Th2Zn17-type Pr2Fe17 was studied in r2SCAN, where its Pr 5d partial density of states at the Fermi level per eV per Pr atom equals 0.53 and its Fe 3d partial density of states at the Fermi level per eV per Fe atom equals 0.54. Within r2SCAN, V2CrFe (P4/mmm, no. 123) is found to have a Re(ε) at 633 nm of 9.7 and an imaginary relative permittivity (2nk) at 633 nm of 26. Within r2SCAN, Ti8In4BN3 (P-3m1, no. 164) is found to have an unscreened free-electron (Drude) plasma energy of 2.77 eV, a lowest bare plasma energy over all polarisations of 2.18 eV, a lowest plasmon energy of 14.29 eV, a solar energy absorption of an opaque layer of 46 %, a luminous transmittance T_lum for a 10 nm thin film of 22 % and a hyperbolic bandwidth of 0.00 eV. Within r2SCAN+rVV10, Cs4AuCl3 (Cmmm, no. 65) is found to have a volume per atom of 42 A^3/atom. BaAl2P2 (P21/m, no. 11) was studied in r2SCAN, where its valence-band separation Ev1 − Ev2 equals 0.04 eV. Sr2Cu4ZnGe3 (P-4m2, no. 115) was studied in r2SCAN, where its elastic tensor component C11 equals 145 GPa, its elastic tensor component C12 equals 21.3 GPa, its elastic tensor component C13 equals 64.4 GPa, its elastic tensor component C33 equals 113 GPa, its elastic tensor component C44 equals 46.2 GPa and its elastic tensor component C66 equals 28.4 GPa. BaMgSbH (P3m1, no. 156) was studied in r2SCAN+rVV10, where its energy above hull (E_hull) equals 0.0 meV/atom, its atomization energy per atom equals 3.21 eV atom⁻¹, its ρ_calc equals 4.66 g/cc and its formation enthalpy with spin-orbit coupling equals -0.920 eV atom⁻¹. Within r2SCAN, Fe2MnAl (P4/mmm, no. 123) is found to have a Re(ε) at 633 nm of -5.0 and an imaginary relative permittivity (2nk) at 633 nm of 23. Within r2SCAN, LaTa2Al4 (I4/mmm, no. 139) is found to have an interband contribution to ε2 at 0.5 eV of 44, an interband contribution to ε2 at 0.75 eV of 42, an interband contribution to ε2 at 1 eV of 33, an interband contribution to ε2 at 1.25 eV of 21, an interband contribution to ε2 at 1.5 eV of 23 and an interband contribution to ε2 at 2 eV of 19. Cs3Cu2SnBr9 (P-3m1, no. 164) was studied in r2SCAN+rVV10, where its calculated Eg (with SOC) equals 0.00 eV. Within r2SCAN, Na3CeSc2S6 (C2/m) is found to have an energy above hull (E_hull) of 24 meV/atom, an atomization energy per atom of 4.77 eV atom⁻¹ and a ρ_calc of 3.13 g/cc. WO(PO4) (Pna21) was studied in r2SCAN+U, where its average atomic basin volume of tungsten from Bader analysis equals 9.7 Å3, its average atomic basin volume of phosphorus from Bader analysis equals 2.7 Å3 and its average atomic basin volume of oxygen from Bader analysis equals 16.0 Å3.